First-principles data

Task: estimate the r2SCAN meta-GGA result for Sc<sub>3</sub>PtSi<sub>3</sub> [C2/m].
Answer: states at the Fermi level 0.41 per eV per atom

Task: estimate the r2SCAN+rVV10 result for K2Pa2USe6 [C2/m].
Answer: states at the Fermi level 0.23 per eV per atom

Q: What does r2SCAN meta-GGA give for Ti<sub>4</sub>NiRh<sub>3</sub> [P4/mmm]?
A: The states at the Fermi level is 1.17 per eV per atom.

Task: estimate the r2SCAN meta-GGA result for Y<sub>6</sub>As<sub>3</sub>TeS<sub>2</sub> [C2/m].
Answer: states at the Fermi level 0.33 per eV per atom

Q: What does r2SCAN meta-GGA give for MnRh<sub>3</sub>In<sub>2</sub> [P-3m1]?
A: The states at the Fermi level is 0.22 per eV per atom.

Task: estimate the r2SCAN meta-GGA result for Pd<sub>4</sub>GaSn [Pnma].
Answer: states at the Fermi level 0.33 per eV per atom

Q: What does r2SCAN meta-GGA give for Hf<sub>4</sub>MnRu<sub>3</sub> [Pmmm]?
A: The states at the Fermi level is 0.31 per eV per atom.

Task: estimate the r2SCAN meta-GGA result for Nb<sub>2</sub>Ga<sub>3</sub>Al<sub>4</sub> [C2/m].
Answer: states at the Fermi level 0.35 per eV per atom